| Formula | Symmetry | Functional | Result |
|---|---|---|---|
| CrPuO6 | C2 | r2SCAN+rVV10 | net magnetic moment μ 0.2 μB/atom |
| zirconium beryllium phosphide Zr2BeP | P21/m, No. 11 | r2SCAN | σ_abs/V for a small spherical nanoparticle in water at λ = 400–700 nm 14 μm²/μm³; σ_abs/V for a small spherical nanoparticle in water at λ = 700–1350 nm 5.8 μm²/μm³ |